Simulation summary

Mo3Mn3B8(110) surface (space group Pmm2) / DFT (r2SCAN) / vacuum work function: 4.73 eV
ordered Hf0.25Zr0.75O2 (space group P1) / hybrid DFT (HSE06) / computed bandgap: 5.28 eV
Zr6C5O (space group C2/m) / DFT (r2SCAN) / crystal density: 6.68 g cm⁻³ / decomposition energy (negative if stable): -21 meV atom⁻¹ / cohesive energy (E_coh): 7.63 eV/atom / density of states at the Fermi energy: 0.21 per eV per atom
H-phase Ti2AlN, interstitial C atom / OFR2 / binding energy for single-C insertion: -1.06 eV / volume occupied by a single inserted C atom: 5.6 Å^3 / change in total magnetic moment of the cell on adding one C atom: 0.00 μB
Cd5Se4S (space group I-4m2), (100) surface / DFT (r2SCAN) / specific surface energy: 0.38 J/m^2
Sc2O3 (space group R-3c) / SCAN / crystal density: 3.94 g cm⁻³ [experimental value: Sc2O3 (Ia-3): density = 3.86 g/cm³ (calculated theoretical (pore-free) density)]
Rb2CrS3 (space group C2/c) / r²SCAN+rVV10 / heat of formation: -1.17 eV/atom
Cs3NaAu3 (space group C2/m), neutral Na vacancy / DFT (r2SCAN) / net magnetic moment of the vacancy supercell relative to the pristine supercell: 0.00 μB
NbPd6Ag (space group P4/mmm) / DFT (r2SCAN) / crystal density: 11.33 g cm⁻³ / decomposition energy (negative if stable): -6 meV atom⁻¹ / cohesive energy (E_coh): 4.54 eV/atom / density of states at the Fermi energy: 0.62 per eV per atom
NaLiZnP2O7 (space group P21/c) / DFT (r2SCAN) / net spin moment: 0.00 μB per atom
CeCoAl4 (space group Pmma) / DFT (r2SCAN) / computed bandgap: 0.00 eV
GaRuO4 (space group Cmmm), neutral O vacancy, O-rich / DFT (r2SCAN) / defect formation energy: 2.14 eV
Pb4SnSe5 (space group R-3m) / r²SCAN+rVV10 / net spin moment: 0.00 μB per atom
Zr2PtAl3(12-32) surface (space group R-3m) / DFT (r2SCAN) / specific surface energy: 2.00 J/m^2
RhSnTe (space group Pbca) / DFT (r2SCAN) / volume: 22.3 Å³ per atom
MoCr7 (space group R-3m), (10-11) surface / DFT (r2SCAN) / vacuum work function: 3.67 eV